| crystal | symmetry | case | functional | result |
|---|---|---|---|---|
| CsCuCdSe$_{2}$ | Cmme | - | r2SCAN+rVV10 | mean electron effective mass 0.29 m_e |
| Y$_{4}$SeS$_{2}$(11$\bar{2}$0) slab | R$\bar{3}$m | 3.8-Å-thick slab | BEEF-vdW | work function 3.12 eV |